Simulation summary

triclinic CsRb2CrF6 (P-1) was studied in r2SCAN with spin–orbit coupling, where its magnetic anisotropy energy density equals 0.0022 MJ/m³ and its magneto-crystalline anisotropy energy E_MCA equals 0.0026 meV per magnetic atom.

monoclinic YScSi2O7 (C2) was studied in r2SCAN, where its u_rms(Si) along a at 298 K equals 0.059 angstrom, its rms displacement of Si along the b axis at 298 K equals 0.065 angstrom, its square root of the c-axis mean-square displacement (MSD) of Si at 298 K equals 0.060 angstrom, its u_rms(O) along a at 298 K equals 0.079 angstrom, its rms displacement of O along the b axis at 298 K equals 0.086 angstrom and its square root of the c-axis mean-square displacement (MSD) of O at 298 K equals 0.086 angstrom.

R-3 BiI3(0001) on Fm-3m BaF2(111) was studied in r2SCAN+rVV10 with HSE06 band edges (remark: this method missed its lab check), where its conduction-band edge of BiI3 above that of BaF2 equals -4.89 eV.

Within r2SCAN with HSE06 band edges, Ba(Cu) in tetragonal BaCu2O2 (I4_1/amd) (under the most favorable growth conditions for the defect) (remark: further charges may be stable) is found to have a formation energy with the Fermi level at midgap of 1.66 eV.

Within HSE06, a P(C)-P(C) pair in diamond (carbon) (remark: P_C–P_C(0) is lower with its parts further apart) is found to have an association energy (neutral pair from neutral constituents, > 0 is attractive) of -0.01 eV.

Within r2SCAN with spin–orbit coupling, tetragonal MnCu5In2 (P4/mmm) is found to have a m_L(Mn) with spins along the c direction of 0.012 μB and a m_L(Mn) with spins along the a direction of 0.009 μB.

Within r2SCAN, rhombohedral Sc2CoNi3 (R-3m) is found to have a B/G ratio of 2.66.

Within r2SCAN, orthorhombic ScTi2In (Cmcm) is found to have a Curie temperature (Tc) of 299 K, a mean-field ordering temperature of 507 K, a paramagnetic Curie–Weiss temperature of 438 K, a spin-wave stiffness constant D of 134 meV Å² and an A_ex of 2.5 pJ/m.

ZrCo2Pd (P4/mmm) was studied in r2SCAN with spin–orbit coupling, where its m_L(Zr) with spins along the c direction equals 0.000 μB and its m_L(Zr) with spins along the a direction equals -0.011 μB.

Within r2SCAN+rVV10 with HSE06 band edges, Sn on Zr's site in ZrSnF6 (P2/c) (in the growth that favours it most) (remark: further charges may be stable) is found to have a formation energy with the Fermi level at midgap of 0.53 eV.

FeCo8 (I4/mmm) was studied in r2SCAN with spin–orbit coupling, where its magnetic anisotropy energy density equals 0.051 MJ/m³ and its magneto-crystalline anisotropy energy E_MCA equals 0.0035 meV per magnetic atom.

tetragonal Ti2CrAg (P4/mmm) was studied in r2SCAN with spin–orbit coupling, where its m_L(Cr) with spins along the c direction equals -0.017 μB and its m_L(Cr) with spins along the a direction equals -0.014 μB.

Within HSE06 with spin–orbit coupling, orthorhombic zirconium(IV) nitride is found to have an intrinsic a-axis conductivity normalised by the relaxation time τ at 900 K of 3.6e-05 ×10¹⁸ per Ω m s, an undoped conductivity σ along lattice vector b divided by scattering time τ at 900 K of 6.2e-05 ×10¹⁸ per Ω m s and an intrinsic σ/τ along c at 900 K of 2.1e-05 ×10¹⁸ per Ω m s.

Within r2SCAN, Ta2VMn (P4/mmm) is found to have a second-order elastic constant C33 of 300 GPa.

tetragonal TiNiPdPt (I-4m2) was studied in r2SCAN, where its Pt-site V_zz equals -30.0 ×10²¹ V/m² and its asymmetry parameter η of the Pt EFG tensor equals 0.00.

A neutral Al vacancy in Y4RhAl (F-43m) (Al-rich) was studied in r2SCAN (remark: ends as Rh on Al's site, 4.9 Å from a vacancy of Rh), where its E_f equals 2.14 eV.

Within HSE06, Ir(Al) in a-AlN (arithmetic mean over sites) (remark: this method missed its lab check in oxides; a learned potential made the glass) is found to have a vertical trap level above the valence band edge for q = 0 → -1 of 3.28 eV, an unrelaxed charge transition level, energy below E_CBM, 0 → -1 in the 0 geometry of 0.24 eV, a vertical trap level above the valence band edge for q = -1 → 0 of 0.80 eV, an unrelaxed charge transition level, energy below E_CBM, -1 → 0 in the -1 geometry of 2.72 eV, a vertical trap level above the valence band edge for q = -1 → -2 of 3.31 eV and an unrelaxed charge transition level, energy below E_CBM, -1 → -2 in the -1 geometry of 0.21 eV.

Within r2SCAN+U+rVV10, monoclinic Rb3Ag2CuCl8 (C2/m) is found to have a mean Bader basin volume V_Bader of Rb of 27.9 Å³, a mean Bader basin volume V_Bader of Ag of 22.4 Å³, a mean Bader basin volume V_Bader of Cu of 11.0 Å³ and a mean Bader basin volume V_Bader of Cl of 30.8 Å³.

the Ru(0001)–SnSe monolayer interface was studied in r2SCAN+rVV10 (remark: the sheet didn't stay whole), where its height of the monolayer above the substrate surface equals 2.006 angstrom.

Within r2SCAN, the 193Ir Mössbauer effect in tetragonal Rh2IrAu (P4/mmm) is found to have an Ir Mössbauer ΔE_Q of -0.93 mm/s, an Ir-site V_zz of -6.00 ×10²¹ V/m² and an asymmetry parameter η of the Ir EFG tensor of 0.00.

trigonal HfNbMn4 (P-3m1) was studied in r2SCAN with spin–orbit coupling, where its m_orb(Hf) for M ∥ [2 4 −3] equals -0.013 μB, its m_orb(Nb) for M ∥ [2 4 −3] equals 0.006 μB, its m_L(Hf) with spins along the a direction equals -0.019 μB and its m_L(Nb) with spins along the a direction equals -0.005 μB.

BaSn2VF8 (P-1) was studied in r2SCAN with spin–orbit coupling, where its magnetic anisotropy energy density equals 0.020 MJ/m³ and its magneto-crystalline anisotropy energy E_MCA equals 0.025 meV per magnetic atom.

Within r2SCAN with HSE06 band edges, Fe on Y's site in YAG (Y3Al5O12) (Ia-3d) is found to have a N_unpaired (q = -2) of 3.

Si(Al) in orthorhombic AlF3 (aluminum fluoride) (Cmcm) (8d site (0.25, 0.25, 0), growth conditions most favorable to the defect) was studied in r2SCAN with HSE06 band edges, where its formation energy with the Fermi level at midgap equals -0.28 eV.